When PbSeCl in C2/m is calculated with r2SCAN+rVV10, the Cl NQCC (absolute value) is 7.11 MHz and the max. NQR freq. (Cl) is 3.84 MHz.

We ran r2SCAN+rVV10 on FrCdSbTe3 in P21/m and found that its Sb NQCC (absolute value) is 104 MHz and its max. NQR freq. (Sb) is 31.1 MHz.

When palladium diantimonide in #58 is calculated with r²SCAN, the Sb NQCC (absolute value) is 93.5 MHz and the max. NQR freq. (Sb) is 28.0 MHz.

When CaLaSi₂ in #26 is calculated with r²SCAN, the La NQCC (absolute value) is 36.2 MHz and the max. NQR freq. (La) is 7.71 MHz.

We ran r2SCAN+U on BaSrNi2O6 in P-6m2 and found that its Sr NQCC (absolute value) is 51.0 MHz, its max. NQR freq. (Sr) is 8.50 MHz, its EFG tensor eigenvalue V_zz for Ni is 1.46 ×10²¹ V/m², its η_Q(Ni) is 0.00, its Ni NQCC (absolute value) is 5.70 MHz and its max. NQR freq. (Ni) is 2.85 MHz.

We ran r2SCAN+rVV10 on Cl₄InNbO in #5 and found that its Nb NQCC (absolute value) is 102 MHz, its max. NQR freq. (Nb) is 17.0 MHz, its EFG tensor eigenvalue V_zz for O is -1.85 ×10²¹ V/m², its η_Q(O) is 0.14, its O NQCC (absolute value) is 1.14 MHz and its max. NQR freq. (O) is 0.341 MHz.

We ran r²SCAN on C₂HfNb in #123 and found that its Nb NQCC (absolute value) is 24.2 MHz and its max. NQR freq. (Nb) is 4.03 MHz.

When As₃GePt₄Sr₂ in #115 is calculated with r²SCAN, the Ge NQCC (absolute value) is 41.7 MHz and the max. NQR freq. (Ge) is 6.95 MHz.

We ran r²SCAN on NbNi₉Sb₂ in #123 and found that its Sb NQCC (absolute value) is 33.3 MHz and its max. NQR freq. (Sb) is 9.99 MHz.

When HfPtZr in #123 is calculated with r²SCAN, the Zr NQCC (absolute value) is 17.9 MHz and the max. NQR freq. (Zr) is 5.37 MHz.

We ran r2SCAN+rVV10 on Ag₂HgSSe₃Sn in #8 and found that its S NQCC (absolute value) is 18.0 MHz and its max. NQR freq. (S) is 9.35 MHz.

We ran r²SCAN on Hf2TaIn in P4/mmm and found that its Ta NQCC (absolute value) is 2353 MHz, its max. NQR freq. (Ta) is 504 MHz, its EFG tensor eigenvalue V_zz for In is -4.69 ×10²¹ V/m², its η_Q(In) is 0.00, its In NQCC (absolute value) is 87.5 MHz and its max. NQR freq. (In) is 14.6 MHz.

When AuKNa₂S₂ in #58 is calculated with r2SCAN+rVV10, the Na NQCC (absolute value) is 1.73 MHz, the max. NQR freq. (Na) is 0.907 MHz, the EFG tensor eigenvalue V_zz for S is 9.78 ×10²¹ V/m², the η_Q(S) is 0.11, the S NQCC (absolute value) is 16.4 MHz and the max. NQR freq. (S) is 8.23 MHz.

We ran r²SCAN on Ca2MgIr4Ge3 in P-4m2 and found that its Mg NQCC (absolute value) is 0.332 MHz and its max. NQR freq. (Mg) is 0.100 MHz.

We ran r²SCAN on Hf₂NbZn₃ in #123 and found that its Nb NQCC (absolute value) is 5.85 MHz and its max. NQR freq. (Nb) is 0.975 MHz.

We ran r2SCAN+rVV10 on Bi₂OS₂ in #72 and found that its O NQCC (absolute value) is 0.993 MHz, its max. NQR freq. (O) is 0.264 MHz, its EFG tensor eigenvalue V_zz for S is 7.02 ×10²¹ V/m², its η_Q(S) is 0.66, its S NQCC (absolute value) is 11.8 MHz and its max. NQR freq. (S) is 6.30 MHz.